Simulation summary

Formula, Space group, System, experiment, Theory, Remark, Result
HgCd2MgTe4, "I-42m, no. 121", -, -, PET-OMAD-S (machine-learned potential), -, "single-crystal elastic constant C44 16.19 GPa; ν_VRH 0.369; speed of sound (longitudinal, polycrystalline) 3.002 km s⁻¹; S-wave velocity of the polycrystalline material 1.369 km s⁻¹; elastic Debye temperature θ_D 141.6 K"
Sc2AsTe, P63/mmc, -, -, r²SCAN, -, cell length a 3.977 Å; length of lattice vector c 13.35 Å; density 5.314 g/cc; nearest-neighbor distance averaged over all atoms 2.775 Å
Ca2Cs4Te3S, "Cm, no. 8", -, -, PET-OMat-S (machine-learned potential), -, mean atomic volume 48.3 A^3/atom
Mg2LiNi, P4/mmm, on the lattice of Mg2PdNi, -, GGA-PBEsol, -, in-plane ρλ product 8.761 10⁻¹⁶ Ω m²; ρλ along the c-axis 10.37 10⁻¹⁶ Ω m²
WPtCaO6, "P312, no. 149", -, -, r2SCAN0+SOC, -, mean atomic volume 12.8 A^3/atom
Y2SrF8, "C2/m, no. 12", -, -, PET-MAD-S 1.6+D3(BJ) (machine-learned potential), -, heat of formation -4.48 eV per atom
MgSrPdAg, R3m, -, -, GGA-PBEsol, -, calculated bandgap energy 0.00 eV
Bi2IrLiO6, "R3, no. 146", biaxially strained by -1.2% in the (11-20) plane, -, mBEEF, -, density of states N(E) averaged over approximately E_F ± 0.2 eV 0.414 states/eV per atom
LiF2H, "P6_3/mmc, no. 194", -, LiF2H (R-3m): formation enthalpy = -225.22 kcal/mol (298 K), DFT-LDA, doubtful: it includes the strain energy of another functional's geometry, heat of formation -2.60 eV per atom
AlPt2Nb, "P4/mmm, no. 123", -, -, r²SCAN, -, calculated bandgap energy 0.00 eV
LaPdSi, P-6m2, +1.2% uniaxial strain along [1-100], -, r²SCAN, without LO-TO splitting, highest-frequency Γ mode without LO–TO splitting 296 cm-1
Ga3BP4, Amm2, -, -, GGA-PBEsol, doubtful, static dielectric constant ε_0 12.6
YNa2SbO4, "P2/m, no. 10", -, -, SevenNet-l3i5 (machine-learned potential), -, "Hill-averaged shear modulus G_H 38.71 GPa; Hill-averaged Young's modulus 98.69 GPa; ν_VRH 0.275; speed of sound (longitudinal, polycrystalline) 5.192 km s⁻¹; S-wave velocity of the polycrystalline material 2.894 km s⁻¹; elastic Debye temperature θ_D 394.4 K"
InY2La, "P4/mmm, no. 123", -, -, GGA-PBEsol, -, mean atomic volume 29.0 A^3/atom
As4SeS3Cl4, "Cm, no. 8", -, -, HSE06+D3(BJ), -, calculated bandgap energy 1.90 eV
GaPdTiLi, "F-43m, no. 216", -, -, r2SCAN0, -, calculated minimum direct energy gap 2.395 eV
Ca4NBiTe, "Cmcm, no. 63", -, -, HISS, -, calculated bandgap energy 1.64 eV
Lu2SrSe4, "Fd-3m, no. 227", -, -, GGA-PBEsol, -, conduction-band effective mass 0.46 m_e
PNO2F6, "Cmmm, no. 65", at 2 GPa, -, rVV10, -, mean atomic volume 11.0 A^3/atom
gamma-MoC, -, "+2% biaxial strain in (0001), no Poisson relaxation", -, HSE, -, lowest q = 0 optical phonon frequency ν_opt (minus sign if imaginary) 502.2 cm-1
CdAuNi2, "P4/mmm, no. 123", -, -, r²SCAN, -, density 12.47 g/cc; nearest-neighbor distance averaged over all atoms 2.660 Å; cell length a 4.080 Å; length of lattice vector c 3.415 Å; average distance from the Cd site to its 12 nearest neighbors 2.735 Å
W3TiSi8, P4/mmm, -, -, r2SCAN+SOC, -, density of states N(E) averaged over approximately E_F ± 0.4 eV 0.206 states/eV per atom
Ga2Ag6Ca3Sr, "R3m, no. 160", -, -, WC, -, density of states N(E) averaged over approximately E_F ± 0.4 eV 0.493 states/eV per atom
Pt3Sc2Ca, "P4/mmm, no. 123", -, -, GGA-PBEsol, -, compression modulus 112 GPa